Calculated properties

At the SevenNet-l3i5 (machine-learned potential) level, Ca substituting for Sr in SrPd4Ag (F-43m) (1 in 4) shows a substitutional energy of -0.15 eV.

According to PBEsol, Ni$_3$ZnAl$_2$ (P4/mmm) has a density of states within about 0.4 eV of the Fermi energy of 0.500 states/eV per atom.

According to vdW-DF-C09, Cd$_4$ZnS$_4$Se (Imm2) has a calculated band gap E$_g$ of 1.02 eV.

According to LDA, S substituting for Se (site 4 of 6) in MgCd3Zn2Se6 (Cm) (1 in 18) (remark: doubtful: it includes the strain energy of another functional's geometry) has a substitutional energy of -0.44 eV.

At the GAM level, Ni$_3$CuS$_8$ (R$\bar{3}$) (remark: doubtful: the cells may be in different spin or electronic states, so their differences needn't come from the stated change) shows a density of states within about 0.4 eV of the Fermi energy of 0.643 states/eV per atom.

According to r²SCAN+D3(BJ), a Se dopant on a Br site in HfVBr$_6$ (P$\bar{3}$1m) (1 in 18) has a cell length a of 6.605 Å, a unit cell dimension c of 6.337 Å, an average distance from the dopant site to its 2 nearest neighbors of 2.471 Å and a ΔV$_{atom}$/V$_{atom}$ of -0.774 %.

According to HSE06, the (010) surface of K2TlBr3 (Immm) (16.3 Å film) has a γ$_{surf}$ of 0.09 J/m^2.

At the PBEsol level, a neutral Ge monovacancy (site 4 of 4) in Ge$_2$Si (P2$_1$) (24-atom cell, Si-rich) shows a formation energy of 2.48 eV.

At the BEEF-vdW level, Au$_5$Cu$_4$Ge (P4/mmm) (remark: doubtful: it includes the strain energy of another functional's geometry) shows a ΔE$_f$ of 0.02 eV per atom.

According to PBEsol, SnTe5 (P2/m) has a lowest optical-branch frequency at the BZ center (negative for an imaginary mode) of 29.86 cm-1.

Experimentally, KMnCl3 (orthorhombic, Pnma) has an ordered moment of 3.78 μB (for Mn, 1.4 K). At the r2SCAN level, potassium manganese trichloride (I4/mcm) shows a maximum spin magnetic moment on a single atom of 4.506 μ_B.

According to rVV10, a nanosheet of ZrTeS$_4$ (P2/m) (1 layer) has a ΔE$_f$ of -0.77 eV per atom.

According to r2SCAN, TiTaRu$_2$Al$_4$ (P4mm) has a calculated band gap E$_g$ of 0.00 eV.

According to r²SCAN+rVV10, a Cl dopant on a F site in Fr$_2$CuF$_6$ (Fm$\bar{3}$m) (1 in 24) (remark: doubtful: the cells may differ in a second way, such as a distortion that only some of them made, so their differences needn't come from the stated change) has a density of states within about 0.4 eV of the Fermi energy of 0.235 states/eV per atom.

According to M08-HX, Ag$_2$B$_2$SSe$_3$ (P1) has a calculated band gap E$_g$ of 4.77 eV.

According to PBEsol, the (11$\bar{2}$0) face of ScAgGa (P6$_3$/mmc) (8.9 Å film) has an electron work function of 4.26 eV.

At the rVV10 level, a W dopant on a Mo site in MoVSe$_2$Te$_2$ (P3m1) (1 in 4) shows a density of states within about 0.4 eV of the Fermi energy of 0.301 states/eV per atom, a spin polarization ratio near the Fermi energy of -25.76 %, a M$_{tot}$ per cell of 3.446 μ_B and a maximum spin magnetic moment on a single atom of 0.865 μ_B.

At the HSE06 level, Ca$_3$SnSe$_4$ (Pm$\bar{3}$m) shows a ΔE$_f$ of -1.76 eV per atom.

At the r2SCAN level, the (10$\bar{1}$0) face of PdNiCu$_2$ (R$\bar{3}$m) (6.0 Å film) shows a net spin moment of 0.17 Bohr magnetons per atom.

At the r2SCAN level, the (110) face of Mn$_2$CoZn (P4mm) (4.0 Å film) shows an electron work function of 4.47 eV.

According to WC, InAl$_2$AsSb$_2$ (Imm2) has a polycrystalline P-wave velocity of 4.471 km/s, a transverse wave speed c$_T$ in a polycrystalline solid of 2.483 km/s and a Debye temperature from elastic constants of 267.6 K.

According to r2SCAN, a neutral Mo monovacancy (site 1 of 4) in TiMo$_7$ (P2/m) (32-atom cell, Mo-rich) has a formation energy of 3.73 eV.

According to HISS, the (10-10) surface of Mn2Ge (P63/mmc) (3.6 Å film) (remark: doubtful: it includes the strain energy of another functional's geometry) has a γ$_{surf}$ of 0.32 J/m^2.

According to MACE-MPA-0 (machine-learned potential), Zr$_3$ON (R3c) has an arithmetic mean of the Voigt and Reuss shear moduli of 92.33 GPa, a polycrystalline Young's modulus (Hill) of 240.1 GPa, a highest Γ-point phonon frequency of the simulation cell of 496.6 cm-1, a mixing energy relative to Zr$_3$O$_2$ and Zr$_3$N$_2$ in the R$\bar{3}$c structure of 8.202 meV per atom, a Poisson's ratio (Voigt–Reuss–Hill average) of 0.300 and a polycrystalline P-wave velocity of 6.866 km/s.

At the PBEsol level, the (001) face of Hf$_2$NiC (Cmcm) (8.4 Å film) shows a γ$_{surf}$ of 2.74 J/m^2.

According to rev-vdW-DF2, an Au dopant on a Cu site in YNi$_3$Cu$_2$ (P6/mmm) (1 in 12) has a density of states within about 0.4 eV of the Fermi energy of 0.787 states/eV per atom.

According to PBEsol, the (100) face of CuClI (P$\bar{1}$) (12.0 Å film) has a density of states within about 0.2 eV of the Fermi energy of 0.955 states/eV per atom.

Experiment gives CdO (Fm-3m) a formation enthalpy of -254.6 kJ/mol (298 K). At the SevenNet-l3i5 (machine-learned potential) level, wurtzite cadmium monoxide shows a ΔE$_f$ of -1.01 eV per atom.

At the MVS level, a film with its surfaces parallel to the (110) planes of B$_4$CO$_4$ (about 12 Å thick (on the ordered crystal's own axes), with Se for the outermost O) shows a CBM depth below vacuum of 3.68 eV.

According to r2SCAN, a Sn dopant on a Nb site in palmierite-type Ba$_3$Nb$_2$O$_8$ (R$\bar{3}$m) (1 in 4) has a substitutional energy of 7.67 eV.

At the r2SCAN level, the (110) face of HgSb$_2$ (I4$_1$/amd) (4.1 Å film) shows an average nearest-neighbor distance of 2.830 Å, a separation of the film's two opposite outermost atomic planes of 2.606 Å and a separation of the closest pair of atoms of 2.830 Å.

According to DD-RSH-CAM, Sn$_3$PtS$_5$Se$_3$ (Pm) has a calculated widest gap in the density of states around E$_F$ of 1.539 eV and a calculated highest occupied to lowest unoccupied eigenvalue gap of 1.539 eV.